* Pt4Pd3Au5 [Cm]: r2SCAN+SOC (remark: doubtful) formation energy referenced to the P3̄m1 phases of PtPd₂ and PtAu₂ -34.37 meV/atom
* Pt₂PdAu₃ [P3̄m1]: HSE12 (remark: doubtful) formation energy referenced to the P3̄m1 phases of PtPd₂ and PtAu₂ -46.33 meV/atom